α-quartz SiO2(0001) with 9.7 Q2 silanols (OH groups) per nm², etch step (*O)Si(OH)3 + HCOOH(g) → *OH + Si(OCHO)(OH)3(g) (HCOOH breaking the last Si-O back bond; once the site has reacted with 1 H2O), 1.44 nm² cell
functional: transition-state theory on ωB97M-V//r2SCAN+rVV10
remark: r2SCAN+rVV10 missed its lab check on barriers
log10 r (r in s⁻¹ per free site) from the gas phase at 1 Torr, 25 °C: -25.5
log10 r (r in s⁻¹ per free site) from the gas phase at 1 Torr, 250 °C: -14.8
log10 r (r in s⁻¹ per free site) from the gas phase at 1 Torr, 600 °C: -8.9
log10(k/s⁻¹) from the adsorbed state at 25 °C: -24.7
log10(k/s⁻¹) from the adsorbed state at 250 °C: -9.4
log10(k/s⁻¹) from the adsorbed state at 600 °C: -1.2

Si(100) 2×1 with both atoms of every dimer bearing one F, etch step (*Ge)2SiF2 + HF(g) → (*Ge)SiF3 + *GeH (HF breaking the Si-Ge back bond; once the site has reacted with 1 F2; Ge in place of two of the site's Si neighbours), 1.18 nm² cell
functional: transition-state theory on HSE06-D3(BJ)//r2SCAN+rVV10
remark: r2SCAN+rVV10 missed its lab check on barriers
log10 r (r in s⁻¹ per free site) from the gas phase at 1 Torr, 25 °C: -16.4
log10 r (r in s⁻¹ per free site) from the gas phase at 1 Torr, 250 °C: -8.2
log10 r (r in s⁻¹ per free site) from the gas phase at 1 Torr, 600 °C: -3.8
log10(k/s⁻¹) from the adsorbed state at 25 °C: -10.4
log10(k/s⁻¹) from the adsorbed state at 250 °C: -0.7

Si0.5Ge0.5(001)-(2×1), clean surface, reaction SiH4(g) → SiH3* + H* (dissociative adsorption) at the two atoms of one dimer (bare Si and bare Si), 2.46 nm² cell
functional: transition-state theory on HSE06-D3(BJ)//r2SCAN+rVV10
remark: r2SCAN+rVV10 missed its lab check on barriers; one random arrangement of the alloy
log10 r (r in s⁻¹ per free site), from the gas phase at 1 Torr and 400 °C: 3.6
log10 r (r in s⁻¹ per free site), from the gas phase at 1 Torr and 600 °C: 3.5
log10 r (r in s⁻¹ per free site), from the gas phase at 1 Torr and 800 °C: 3.5
log10 r (r in s⁻¹ per free site), from the gas phase at 1 Torr and 1000 °C: 3.5
log10(k/s⁻¹) from the adsorbed state at 400 °C: 8.9
log10(k/s⁻¹) from the adsorbed state at 600 °C: 9.7